crystal	space group	system	method	result
alpha-gallium nitride	-	complex of Ga-site B and Ga-site Mn, charge +2, spin 1, about Cs symmetry, nucleus: Ga with 4 N at 1.93 to 2.01 Å, 3.18 Å from the atom with the most spin, mean of 2 alike	DD-PBE0 on HSE06 geometries	nuclear quadrupole coupling constant (NQCC) of gallium-69 19.7 MHz; net spin within the atom's Voronoi cell 0.009 electrons
β-Ga2O3	C2/m	Pt on Ga's site, charge 0, spin 1/2, on the Ga site with 6 O at a mean 2.00 Å, about C1 symmetry, nucleus: Ga with 6 O at 1.89 to 2.11 Å, 3.1 Å from the atom with the most spin	DFT-HSE06	nuclear quadrupole coupling constant (NQCC) of gallium-69 -11.5 MHz; EFG asymmetry parameter η 0.51; net spin within the atom's Voronoi cell 0.000 electrons; atomic s spin population ρs (PAW sphere) -0.001 electrons